PBEsol predicts that FeCo3Ni (Cm) (-2.25% biaxial strain in the (001) plane) has a net magnetic moment of 1.6 μB per atom.

PBE gives rhombohedral RuCoNi<sub>2</sub> (R-3m) (in the FeCoNi<sub>2</sub> lattice) a net magnetic moment of 0.6 μB per atom.

PBEsol predicts that hexagonal Lu<sub>2</sub>CoIn<sub>3</sub> (P6<sub>3</sub>/mmc) has a net magnetic moment of 0.0 μB per atom.

PBE+D3(BJ) predicts that hexagonal FeNbAs<sub>2</sub>Cl<sub>2</sub> (P-6m2) (FM spin arrangement) has a net magnetic moment of 0.0 μB per atom.